With r2SCAN meta-GGA, we obtain for the recoil ejection of MoF from the surface of monolayer MoS<sub>2</sub> containing F_S substitutional defects at 2.9 nm⁻² (kick away from the surface along its normal, on MoF as a whole incl. bridging ligands, 3 Mo-S, 2 Mo-F and 1 F-Mo anchoring bonds, Mo 1.51 Å below the topmost atom, 1.40 nm² cell, 0 K) a mean Mo–S anchoring bond length, pre-kick of 2.38 Å, a mean Mo–F anchoring bond length, pre-kick of 2.17 Å, a F–Mo bond length to the surface before the recoil of 2.22 Å, an intra-group Mo-F bond length in the unkicked structure of 2.10 Å, a Q<sub>Bader</sub>(group) before recoil of 0.65 e and a pre-kick Bader charge of the kicked Mo of 1.33 e.